Compound; Space group; Method; Color coordinate L*; Redness (a*); Colour coordinate b*; Chroma C*
Pd2SbTe2; P6_3/mmc; r2SCAN+rVV10; 84; -1; -2; 2
WNi9Ge2; P4/mmm; r²SCAN; 82; 2; 2; 3
Mg8AuZn2; C2/m; r²SCAN; 92; 0.00; 0.00; 1
LaRhAuGa2; P4/nmm; r²SCAN; 80; -4; 4; 6
Ca3RhSi3; Cmcm; r²SCAN; 76; -5; 7; 8
Mg; I4/mmm; r²SCAN; 97; 0.00; 0.00; 0.00
Ru2RhAl3; P4/mmm; r²SCAN; 67; 3; -3; 4
AgSc6S4; Cmcm; r²SCAN; 75; 4; 14; 14
CrFe2Pt; P4/mmm; r²SCAN; 85; -1; 1; 1
Pd12InSb3; P4/mmm; r²SCAN; 85; -1; 2; 2
ordered BaAu3In0.5Al0.5; C2/m; r²SCAN; 82; 1; 4; 4
LiBa2Ag3Sb4; P-4m2; r2SCAN+rVV10; 64; 1; -8; 8